Calculated properties

Se5 Si1 Sr2 (Cm, no. 8) by LDA -> formation energy -1.1 eV atom⁻¹
Sc2GaAl2N5 (R-3m) by HSE06 (remark: doubtful: it includes the strain energy of another functional's geometry) -> formation energy -1.3 eV atom⁻¹
Ca2 Hf1 P2 Sb2 Zr1 (P2/m, no. 10) by MS-PBEl -> formation energy -0.9 eV atom⁻¹
CdZn4Se4Te (Imm2) by HSE06 -> formation energy -0.8 eV atom⁻¹
Ga2 Hf3 N2 Nb1 (P3m1, no. 156) by SevenNet-0 (machine-learned potential) -> formation energy -1.1 eV atom⁻¹
Au2 B2 C1 La1 (I4/mmm, no. 139) by HSE06 -> formation energy -0.3 eV atom⁻¹
Ca1 Hf3 O8 Sr1 (Cm, no. 8) by SevenNet-l3i5 (machine-learned potential) -> formation energy -3.4 eV atom⁻¹
Cd1 Mn1 Se2 (R3̄m, no. 166) by RPA@PBEsol (remark: doubtful: it includes the strain energy of another functional's geometry) -> formation energy -0.3 eV atom⁻¹
As1 Bi3 Hg2 Sn2 (C2, no. 5) by PET-OMAD-S (machine-learned potential) -> formation energy 0.1 eV atom⁻¹
ordered CdSe₀.₅Te₀.₅ (Pmmn, no. 59) by PBEsol -> formation energy -0.3 eV atom⁻¹
C3 V2 W2 (Imm2, no. 44) by vdW-DF2 (remark: doubtful: it includes the strain energy of another functional's geometry) -> formation energy -0.2 eV atom⁻¹
Ni1 Ru1 Si2 Zr1 (I4̄m2, no. 119) by r²SCAN -> formation energy -0.8 eV atom⁻¹
Al1 In2 Sc3 (P4/mmm, no. 123) by HSE06 -> formation energy -0.5 eV atom⁻¹
WNb2Mo3 (P4/mmm) by r2SCAN+SOC -> formation energy -0.1 eV atom⁻¹
Au1 Ca2 P2 Pd1 (P6̄m2, no. 187) by HSE06 (remark: doubtful: it includes the strain energy of another functional's geometry) -> formation energy -1.0 eV atom⁻¹
Ba2CdC3N6 (C2/m) by PET-MAD-S 1.6 (machine-learned potential) -> formation energy -0.7 eV atom⁻¹
Ba1 In2 Te4 (Cccm, no. 66) by LDA (remark: doubtful: it includes the strain energy of another functional's geometry) -> formation energy -0.7 eV atom⁻¹
Y5Sc3O4 (C2) by r2SCAN+D3(BJ)-ATM -> formation energy -2.1 eV atom⁻¹
Cu1 Hf2 N1 Zr1 (P4/mmm, no. 123) by LDA -> formation energy -0.9 eV atom⁻¹
Co8SnGe (C2/m) by r²SCAN -> formation energy 0.2 eV atom⁻¹
Ga1 In1 Sb1 (P6₃/mmc, no. 194) by r²SCAN -> formation energy 0.1 eV atom⁻¹
Cs1 F6 K1 Pb1 (P3m1, no. 156) by SevenNet-0 (machine-learned potential) -> formation energy -2.4 eV atom⁻¹
O6 Pb1 Sn2 Sr1 (Imm2, no. 44) by PBEsol -> formation energy -1.9 eV atom⁻¹
W2TaMo3 (Cmm2) by LDA (remark: doubtful: it includes the strain energy of another functional's geometry) -> formation energy 0.0 eV atom⁻¹
Lu4 S4 Se1 Te1 (C2/m, no. 12) by r2SCAN+rVV10 (remark: doubtful: it includes the strain energy of another functional's geometry) -> formation energy -2.2 eV atom⁻¹
Ir1 Si2 (I4/mcm, no. 140) by PET-OMat-S (machine-learned potential) -> formation energy -0.4 eV atom⁻¹
Mn3 Ru1 Si4 Y2 (C222, no. 21) by r2SCAN+rVV10 -> formation energy -0.8 eV atom⁻¹
Ba1 H2 Pd1 (R3̄m, no. 166) by BEEF-vdW -> formation energy -0.5 eV atom⁻¹
In3 Mg2 Rh1 (R3̄m, no. 166) by r²SCAN -> formation energy -0.2 eV atom⁻¹
S1 Sc2 (P6₃mc, no. 186) by LDA -> formation energy -1.4 eV atom⁻¹
As3 B1 In3 Sb1 (Pm, no. 6) by r²SCAN -> formation energy 0.0 eV atom⁻¹
Cl1 K3 O4 (I4/mmm, no. 139) by r²SCAN -> formation energy -1.1 eV atom⁻¹